Calculated properties

When Ba2Ga3Si (P-6m2) is calculated with r²SCAN, the avg. Bader vol. (Ba) is 29.3 Å3, the avg. Bader vol. (Ga) is 26.4 Å3 and the avg. Bader vol. (Si) is 29.2 Å3. We ran r²SCAN on La3Mg3Ga8 (Immm) and found that its avg. Bader vol. (La) is 23.9 Å3, its avg. Bader vol. (Mg) is 10.5 Å3 and its avg. Bader vol. (Ga) is 24.6 Å3. When V3SeBr7 (Cm) is calculated with r²SCAN+U+rVV10, the avg. Bader vol. (V) is 10.4 Å3, the avg. Bader vol. (Se) is 30.5 Å3 and the avg. Bader vol. (Br) is 32.1 Å3. When Li2GeAs2 (P21/c) is calculated with r²SCAN, the avg. Bader vol. (Li) is 4.1 Å3, the avg. Bader vol. (Ge) is 19.7 Å3 and the avg. Bader vol. (As) is 38.0 Å3. When MgTa$_2$Ru$_5$B$_2$ (P4/mbm, tetragonal) is calculated with r²SCAN, the avg. Bader vol. (Mg) is 4.7 Å3, the avg. Bader vol. (Ta) is 13.1 Å3, the avg. Bader vol. (Ru) is 16.8 Å3 and the avg. Bader vol. (B) is 7.1 Å3. When CuNiCr2O8 (C2/m) is calculated with r²SCAN+U, the avg. Bader vol. (Cu) is 8.9 Å3, the avg. Bader vol. (Ni) is 8.5 Å3, the avg. Bader vol. (Cr) is 7.2 Å3 and the avg. Bader vol. (O) is 13.7 Å3. When GeTa2O6 (Cc) is calculated with r²SCAN, the avg. Bader vol. (Ge) is 17.4 Å3, the avg. Bader vol. (Ta) is 9.2 Å3 and the avg. Bader vol. (O) is 13.0 Å3. When Cs2PbBr3Cl (Immm) is calculated with r²SCAN+rVV10, the avg. Bader vol. (Cs) is 41.9 Å3, the avg. Bader vol. (Pb) is 23.2 Å3, the avg. Bader vol. (Br) is 45.2 Å3 and the avg. Bader vol. (Cl) is 34.2 Å3. When YbAu$_4$ (I4/m, tetragonal) is calculated with r²SCAN, the avg. Bader vol. (Yb) is 13.8 Å3 and the avg. Bader vol. (Au) is 20.4 Å3. We ran r²SCAN on CaRhAu (Imma, orthorhombic) and found that its avg. Bader vol. (Ca) is 13.4 Å3, its avg. Bader vol. (Rh) is 21.1 Å3 and its avg. Bader vol. (Au) is 23.1 Å3. We ran r²SCAN on ordered ScPt$_2$Sn$_{0.5}$Si$_{0.5}$ (Amm2, orthorhombic) and found that its avg. Bader vol. (Sc) is 10.4 Å3, its avg. Bader vol. (Pt) is 22.2 Å3, its avg. Bader vol. (Sn) is 16.9 Å3 and its avg. Bader vol. (Si) is 11.6 Å3. We ran r²SCAN on Ti4Bi2N (I4/mmm) and found that its avg. Bader vol. (Ti) is 12.1 Å3, its avg. Bader vol. (Bi) is 34.8 Å3 and its avg. Bader vol. (N) is 11.4 Å3. When La$_2$Co$_2$Zn$_{15}$ (R$\bar{3}$m, rhombohedral) is calculated with r²SCAN, the avg. Bader vol. (La) is 22.3 Å3, the avg. Bader vol. (Co) is 14.2 Å3 and the avg. Bader vol. (Zn) is 15.3 Å3. When In$_2$GeTe (I$\bar{4}$2d, tetragonal) is calculated with r²SCAN+rVV10, the avg. Bader vol. (In) is 26.8 Å3, the avg. Bader vol. (Ge) is 30.6 Å3 and the avg. Bader vol. (Te) is 44.5 Å3. When WFe$_2$Pt$_9$ (P4/mmm, tetragonal) is calculated with r²SCAN, the avg. Bader vol. (W) is 12.3 Å3, the avg. Bader vol. (Fe) is 9.8 Å3 and the avg. Bader vol. (Pt) is 16.3 Å3. When Ca$_3$IBr$_5$ (Cmmm, orthorhombic) is calculated with r²SCAN+rVV10, the avg. Bader vol. (Ca) is 14.0 Å3, the avg. Bader vol. (I) is 52.2 Å3 and the avg. Bader vol. (Br) is 42.8 Å3.